When In3GaSe3S (space group P3m1) (+1.5% biaxial strain in the (0001) plane) is calculated with PBE+D3(BJ), the mean atomic volume is 27.8 Å3/atom.